Computed values

With optB86b-vdW, we obtain for a (010)-oriented film of TiNi₅ (~10 Å thick, outermost Ni replaced by Pd) a calculated band-gap energy of 0.0 eV.